DFT results

According to HSE06 + one-dimensional multiphonon theory, Tc at the Ga position in CuAu-type InGaAs$_{2}$ (total magnetic moment 1 μB for q = +1 and 0 μB for q = 0) (remark: other routes probably dominate; such values missed their lab check badly, and real capture can be far faster) has a nonradiative hole capture coefficient at room temperature, direct multiphonon emission, for a centre initially in charge state 0 of 9.8e-12 cm³/s and an E$_a$(σ$_p$) near 300 K, q = 0 before capture of 0.05 eV.